DFT results

MPB, on r2SCAN with the gap of HSE06 run on Ga3SiCN3 [Pm] finished: least pitch of two waveguides at 1550 nm = 1797 nm
MPB, on r2SCAN+rVV10 with the gap of HSE06 run on In1 Sb1 Se1 [P21/m] finished: least pitch of two waveguides at 1550 nm = 982 nm
an index that was given by hand run on hexagonal InGaO3 [P63/mmc], gap: HSE06, wavelength: 1550, height: 310 (remark: with an index that was given by hand) finished: least pitch of two waveguides at 1550 nm = 2864 nm, highest principal refractive index at 1550 nm = 1.90
MPB, on r2SCAN with the gap of G0W0@r2SCAN run on Se7 Te1 Zn8 [F-43m], gap: G0W0, wavelength: 1550, height: 310 finished: least pitch of two waveguides at 1550 nm = 1654 nm
MPB, on r2SCAN with the gap of HSE06 run on Cd1 Cs1 P1 [P63/mmc] finished: least pitch of two waveguides at 1550 nm = 1102 nm
MPB, on r2SCAN with the gap of HSE06 run on As3 Ga3 In2 S3 [Pmm2] finished: least pitch of two waveguides at 1550 nm = 1337 nm
MPB, on r2SCAN with the gap of HSE06 run on Al1 Cu2 In1 S3 Se1 [P1] finished: least pitch of two waveguides at 1550 nm = 1535 nm
MPB, on r2SCAN with the gap of HSE06 run on zinc-blende GeSi [F-43m] finished: least pitch of two waveguides at 1550 nm = 974 nm
MPB, on r2SCAN with the gap of HSE06 run on Ag2 Ga1 In1 Te4 [I-4] finished: least pitch of two waveguides at 1550 nm = 1195 nm
MPB, on r2SCAN with the gap of HSE06 run on As1 Ga1 In1 P1 [R3m] finished: least pitch of two waveguides at 1550 nm = 1080 nm